First-principles data

crystal; space group; system; functional; remark; result
Ni4Y3La; Cm; -; HSEsol; -; mean atomic volume 19.9 Å³ per atom
Zn3Mg2O5; Imm2; -; r²SCAN; -; "unit-cell edge length a 3.226 Å; b-axis length 16.07 Å; c 4.554 Å; crystallographic density Dx 4.566 g/cm^3; mean distance to the closest neighbouring atom 1.967 Å"
rock-salt titanium monocarbide; Fm-3m; ε = +1.5% along [110], all other strain components zero; GGA-PBEsol; -; "DOS within ~0.2 eV of EF 0.152 states/eV per atom; mean magnitude of the group velocity on the Fermi surface 5.509 10⁵ m/s; strain-induced change in total energy 3.274 meV atom⁻¹; σ_uniaxial (tensile > 0) 7.237 GPa"
Cu4PtSr; P-6m2; -; GGA-PBEsol; -; mean atomic volume 15.9 Å³ per atom
RhLuH6; R-3m; -; GGA-PBEsol; doubtful; electron effective mass m* 0.50 m_0
Sn5GeSi3C; Cm; (001) in-plane biaxial strain of -3%; r²SCAN; -; "largest Si–ligand distance in the first coordination shell 2.611 Å; (001) out-of-plane strain 2.382 %"
Ag2GeTe2Se; Cmc2_1; -; MACE-MPA-0 (machine-learned potential); -; lowest optical phonon frequency at Γ (imaginary shown as negative) 24.27 cm^-1
Al2GaIn2P5; R3m; -; GGA-PBEsol; without LO-TO splitting; highest optical phonon frequency at Γ 446 cm^-1
AcSBr; P4/nmm; -; HSE; -; heat of formation -2.42 eV/atom
La6IrO12; R-3; -; HSE; -; total magnetic moment per atom 0.16 μB/atom
Pb3MgSe3Te; R3m; fixed CdPb3Se3Te cell; MACE-MPA-0 (machine-learned potential); without LO-TO splitting; highest optical phonon frequency at Γ 232 cm^-1
CoSrO6Br; P312; fixed SrCoO6I cell; PET-OMat-S (machine-learned potential); without LO-TO splitting; highest optical phonon frequency at Γ 636 cm^-1
PtAl; Pm-3m; on the lattice of PtCu; GGA-PBEsol; -; "DOS within ~0.2 eV of EF 0.316 states/eV per atom; mean magnitude of the group velocity on the Fermi surface 10.33 10⁵ m/s"
RuNb3CN2; Imm2; -; r²SCAN; -; DOS within ~0.2 eV of EF 0.530 states/eV per atom
MoWGeSi3; Amm2; -; r²SCAN; -; "e-ph coupling constant 0.087; average distance an electron travels between collisions at room temperature 40.58 nm"
Mg4SiGeO8; P3m1; -; SCAN+rVV10; -; mean atomic volume 10.5 Å³ per atom